Q: What does r²SCAN+rVV10 give for the reaction La-O + H2O → La-OH + H-O of one molecule with one La-O bond in amorphous phase of LaAlO₃ (at one 2.48 Å bond picked as typical, with the attacked La bonded to 8 O, and the leaving O to 4 La at angles of 94°, 98° and 147° to the bond, with the molecule beside it, before it reacts) (remark: a learned potential made the glass; other bonds change too)?
A: The internuclear distance r between the attacked lanthanum and the leaving oxygen is 2.56 angstrom, the La–O distance (attacked atom to the molecule's O) is 2.72 angstrom, the d(O_molecule–H_transferred) is 1.01 angstrom and the O(leaving)–H(transferred) distance is 2.54 angstrom.

Task: estimate the r²SCAN+rVV10 result for the reaction La-O + H2O → La-OH + H-O of one molecule with one La-O bond in amorphous phase of La₂Si₂O₇ (at one 2.43 Å bond picked as typical, with the attacked La bonded to 8 O, and the leaving O to 1 Si and 2 La at angles of 108° and 157° to the bond, with the molecule beside it, before it reacts) (remark: a learned potential made the glass; other bonds change too).
Answer: internuclear distance r between the attacked lanthanum and the leaving oxygen 2.55 angstrom, La–O distance (attacked atom to the molecule's O) 2.78 angstrom, d(O_molecule–H_transferred) 1.01 angstrom and O(leaving)–H(transferred) distance 3.00 angstrom